Simulation summary

Crystal & Theory & Remark & Thermochemical threshold energy at 0 K [eV] \\
\hline
electron-induced heterolytic cleavage WF3Cl2 → WF2Cl2⁺ + F⁻ in the gas phase & ωB97M-V//ωB97X-D3(BJ) & not checked against measurements & 9.73 \\